At the optB88-vdW//r²SCAN+rVV10 level, the reaction [C4H12NSi]* + Ru(tmm)(CO)3 → [C4H12NSi]Ru(tmm)(CO)2* + CO (Ru(tmm)(CO)3 = tricarbonyl(trimethylenemethane)ruthenium) at a full inhibitor layer of bis(dimethylamino)dimethylsilane (bound by SiMe2(NMe2)2 + H* → SiC4H12N* + C2H7N; 2.0 per nm²) on amorphous TiO<sub>2</sub> with 4.1 OH/nm² (1.46 nm² cell) (remark: not checked against measurements; one patch of a glass that a learned potential made) shows a reaction energy from the separated reactants to the adsorbed products of 0.29 eV and a reaction energy from the separated reactants to the separated products of 0.54 eV.